r2SCAN+D3(BJ)-ATM predicts that Zr$_2$SSe$_2$Te in Cm (-0.5% uniaxial strain along [010]) has a volume per atom of 26.8 Å³ per atom.